DFT results

At the r2SCAN+rVV10 level, a wurtzite Al₀.₆₇Sc₀.₃₃N(0001) capacitor with short-circuited Mo(110) electrodes (8 cation planes thick, ordered alloy with zigzag chains of the rarer cation, bcc Mo strained to fit the film, abrupt single-domain model, with 1/3 N added for each outermost cation at its top interface, polarized toward the top interface, planes counted from the interface that the polarization points away from) (remark: not checked against measurements) shows an avg. cation Bader charge, cation plane no. 7 of 2.23 e and an avg. cation Bader charge, cation plane no. 8 of 2.12 e.